Computed values

[r2SCAN meta-GGA] KNaSmNbO5 in P4/nmm, tetragonal, (001) surface plane (remark: 4f levels left out): ionization energy = 4.19 eV
[r2SCAN meta-GGA] Al4CON2 in I-42m, tetragonal: net moment = 0.00 μB/atom
[r2SCAN meta-GGA] RbGeS2 in Pnma: volume = 29.2 Å³/atom
[r2SCAN meta-GGA] Dy2Pt9Ge3 in C2/c, monoclinic: shear modulus = 45 GPa, Young's modulus = 126 GPa
[r2SCAN+rVV10] AuCd8Zn7Sn16Sb32 in P-4, tetragonal: energy of formation = -0.05 eV/atom
[r2SCAN meta-GGA] cubic gallium(III) arsenide: binding energy of a hydrogen-like donor = 3.7 meV, orbital radius of a hydrogen-like donor = 143.2 Å, static permittivity that screens a point charge = 13.6
[r2SCAN meta-GGA] Heusler Co2FeGa, (110) surface plane (remark: on (110), next to Co and Fe): energy of NH3's fragments side by side in r2SCAN = -0.70 eV
[DFT (PBEsol)] Zn3Mo2O9 in P21/m, monoclinic: energy of formation = -1.78 eV/atom
[r2SCAN meta-GGA] Mg4Sb2O9 in P-1, triclinic: density = 4.96 g/cm³, energy above competing phases = 15 meV/atom, cohesive energy = 4.84 eV/atom
[r2SCAN meta-GGA] InV2O5 in Cmcm, orthorhombic (remark: the magnetic order is undecided): largest atomic moment = 1.14 μB, magnetisation = 0.36 T, size of the spin polarisation at Fermi level = 100 %, lead of parallel spins over the best other order = 2 meV per magnetic atom
[r2SCAN meta-GGA] tricalcium uranate (Ca3UO6) in R-3, rhombohedral, (21-34) surface plane: surface energy = 1.07 J/m2
[r2SCAN meta-GGA] Mn5Sn7 in I4mm, tetragonal (remark: another defect is cheaper): energy of the cheapest swap of two unlike atoms = 1.19 eV